BaSrZr2O6 [Imm2], +1% uniaxial strain along [100] | DFT-PBEsol | strain energy: 0.892 meV atom⁻¹ | axial stress under uniaxial loading (tensile positive): 2.212 GPa
β-Ta2N, uniaxial strain ∥ [1-100]: +2.4%, transverse dimensions constant | PET-MAD-S 1.6 (machine-learned potential) | strain energy: 8.700 meV atom⁻¹ | axial stress under uniaxial loading (tensile positive): 8.505 GPa
antiperovskite Ca3SnO, uniaxial strain ∥ [111]: +1.5%, transverse dimensions constant | DFT (LDA) | strain energy: 1.909 meV atom⁻¹ | axial stress under uniaxial loading (tensile positive): 2.094 GPa
Sr2NbN3 [C2/c], under biaxial strain of +1% in the (001) plane | SevenNet-0+D3(BJ) (machine-learned potential) | strain energy: 1.313 meV atom⁻¹ | average in-plane stress (σxx + σyy)/2 (tensile > 0): 1.193 GPa
TiSn3S8 [P3m1], +1% [1-100] uniaxial strain | r2SCAN+D3(BJ) | strain energy: 0.844 meV atom⁻¹ | axial stress under uniaxial loading (tensile positive): 1.279 GPa
Mo3Pt5 [Pmm2], +3.6% [100] uniaxial strain | MEAM (force field) | strain energy: 7.158 meV atom⁻¹ | axial stress under uniaxial loading (tensile positive): 4.187 GPa
ordered Cd0.875Zn0.125Se0.125Te0.875 [R3m], under biaxial strain of -1% in the (0001) plane | DFT-PBEsol | strain energy: 1.632 meV atom⁻¹ | average in-plane stress (σxx + σyy)/2 (tensile > 0): -0.761 GPa
Pd3Au3In2 [Pmmm], -0.5% [001] uniaxial strain | DFT-PBEsol | strain energy: 0.099 meV atom⁻¹ | axial stress under uniaxial loading (tensile positive): -0.337 GPa
C6F4I2 [P21/c], under biaxial strain of -2% in the (001) plane | PET-MAD-S 1.6+D3(BJ) (machine-learned potential) | strain energy: 0.073 meV atom⁻¹ | average in-plane stress (σxx + σyy)/2 (tensile > 0): -0.034 GPa
AgCdHgBSe4 [I-4], +1% [100] uniaxial strain | PET-OMAD-S (machine-learned potential) | strain energy: 0.276 meV atom⁻¹ | axial stress under uniaxial loading (tensile positive): 0.385 GPa
Ta4Pt5Pd [P4/mmm], +4.5% [100] uniaxial strain | DFT-r2SCAN (remark: doubtful) | strain energy: 24.31 meV atom⁻¹
WFeB2 [Pnma], +1% [001] uniaxial strain | PET-OMat-S (machine-learned potential) | strain energy: 1.187 meV atom⁻¹ | axial stress under uniaxial loading (tensile positive): 2.549 GPa
HgAsSb [P3m1], under biaxial strain of -1% in the (0001) plane | DFT-HSE06 (remark: doubtful) | strain energy: 1.777 meV atom⁻¹
Cu4LiAl [C2/m], -1% [001] uniaxial strain | PET-OMat-S (machine-learned potential) | strain energy: 0.353 meV atom⁻¹ | axial stress under uniaxial loading (tensile positive): -0.945 GPa
CdGeP2 chalcopyrite, +4.5% biaxial strain parallel to (001), zero out-of-plane strain | DFT-r2SCAN | strain energy: 41.79 meV atom⁻¹ | average in-plane stress (σxx + σyy)/2 (tensile > 0): 6.081 GPa
Sc2SbSe [R-3m], under biaxial strain of -2.4% in the (11-20) plane | MACE-MPA-0 (machine-learned potential) | strain energy: 11.04 meV atom⁻¹ | average in-plane stress (σxx + σyy)/2 (tensile > 0): -3.340 GPa
Nb4Mo8IrRh3 [Cm], under biaxial strain of -1.5% in the (001) plane | SevenNet-0 (machine-learned potential) | strain energy: 9.523 meV atom⁻¹ | average in-plane stress (σxx + σyy)/2 (tensile > 0): -6.444 GPa
TiRuAl [Amm2], +1.5% [001] uniaxial strain | PET-OMAD-S (machine-learned potential) | strain energy: 1.987 meV atom⁻¹ | axial stress under uniaxial loading (tensile positive): 2.858 GPa
Ba3HfTi2O9 [Amm2], -2.25% biaxial strain in the (010) plane, other dimensions held | DFT-r2SCAN (remark: doubtful) | strain energy: 17.84 meV atom⁻¹
WNi2Si3 [Pmc21], under biaxial strain of +0.75% in the (100) plane | PET-OMAD-S (machine-learned potential) | strain energy: 0.870 meV atom⁻¹ | average in-plane stress (σxx + σyy)/2 (tensile > 0): 1.399 GPa
LaY5Sb6 [C2/m], +1.5% shear strain between [100] and [010] | PET-OMat-S (machine-learned potential) | strain energy: 0.647 meV atom⁻¹ | σ_shear: 0.455 GPa
stannite Cu2CdGeSe4 [I-42m], -1.2% [110] uniaxial strain | SOGGA | strain energy: 0.715 meV atom⁻¹ | axial stress under uniaxial loading (tensile positive): -0.809 GPa
TaAs [I41md], sheared by +5.4% between the [110] and [001] axes | DFT-r2SCAN | strain energy: 14.40 meV atom⁻¹ | σ_shear: 5.121 GPa
Ba3As2Sb [P-62m], -3.6% biaxial strain in the (10-10) plane, other dimensions held | DFT-r2SCAN (remark: doubtful: two programs disagree under PBEsol) | strain energy: 26.07 meV atom⁻¹
Y2Ir6B [Fm-3m], under biaxial strain of +1% in the (001) plane | PET-MAD-S 1.6 (machine-learned potential) | strain energy: 3.654 meV atom⁻¹ | average in-plane stress (σxx + σyy)/2 (tensile > 0): 3.672 GPa
C10H10F6ClN2P [C2/m], sheared by +1.5% between the [100] and [010] axes | r2SCAN+rVV10 | strain energy: 0.009 meV atom⁻¹ | σ_shear: 0.022 GPa
ordered Hg0.375Zn0.625S0.625Se0.375 [P3m1], under biaxial strain of -0.5% in the (0001) plane | SOGGA | strain energy: 0.392 meV atom⁻¹ | average in-plane stress (σxx + σyy)/2 (tensile > 0): -0.534 GPa
HfAu5Zn4 [P4/mmm], under biaxial strain of +1% in the (001) plane | DFT-r2SCAN (remark: doubtful) | strain energy: 1.117 meV atom⁻¹
Ta7Mo [R-3m], +3.6% uniaxial strain along [1-100] | EAM (force field) | strain energy: 13.89 meV atom⁻¹ | axial stress under uniaxial loading (tensile positive): 6.923 GPa
CuRh2Se4 [Fd-3m], -1.5% biaxial strain in the (100) plane | MACE-MPA-0 (machine-learned potential) | strain energy: 3.671 meV atom⁻¹ | average in-plane stress (σxx + σyy)/2 (tensile > 0): -1.964 GPa
ordered In0.25Al0.75P [Amm2], under biaxial strain of +2% in the (100) plane | MACE-MPA-0 (machine-learned potential) | strain energy: 9.583 meV atom⁻¹ | average in-plane stress (σxx + σyy)/2 (tensile > 0): 3.427 GPa
VO2 [Cmcm], under biaxial strain of +1.5% in the (001) plane | PET-OMat-S (machine-learned potential) | strain energy: 3.491 meV atom⁻¹ | average in-plane stress (σxx + σyy)/2 (tensile > 0): 2.983 GPa